Simulation summary

VCuBr4 (space group Cmcm, No. 63) by r2SCAN+rVV10 (remark: the magnetic order is undecided) → magnetic moment 0.33 μB per atom
LaNI (space group C2/m) by r2SCAN+rVV10 → formation energy -1.51 eV per atom
lanarkite (Pb2O5S) by GGA-PBE → formation energy -1.38 eV per atom; vs experiment: formation enthalpy -1182 kJ/mol (lanarkite, 298 K)
TiVB4 (space group P6/mmm), temperature: 1600 by PET-MAD, by classical dynamics at 300 K → linear thermal expansion at 300 K in dynamics under a universal potential 11.4 10⁻⁶/K
WTaCr2O8 (space group P2, No. 3) by HSE → calculated least direct gap 0.64 eV
Ni4UO8 (space group C2/m) by r2SCAN+U → volume 11.6 Å³ per atom
Ru2LaP2 (space group I4/mmm, No. 139) by r²SCAN → shear modulus 69 GPa, Young's modulus 174 GPa
IrAsP (space group P2_1/c, No. 14) by r²SCAN → density 10.03 g/cm³, energy above competing phases -25 meV/atom, cohesive energy 5.17 eV/atom
Ba2CrUO6 (space group Fm-3m) by r2SCAN+U → density 7.61 g/cm³
AgSmTe2 (space group P-3m1, No. 164) by r²SCAN (remark: 4f moments left out) → magnetic moment 0.00 μB per atom
CaCO3 (space group R32, No. 155) by HSE → calculated least direct gap 7.35 eV, density 2.65 g/cm³, energy above competing phases 21 meV/atom; vs experiment: CaCO3 (phase not stated): density 2700 kg/m³ (biological mineral)
Co2CuO4 (space group Imma, No. 74) by r²SCAN (remark: the magnetic order is undecided) → magnetic moment 0.00 μB per atom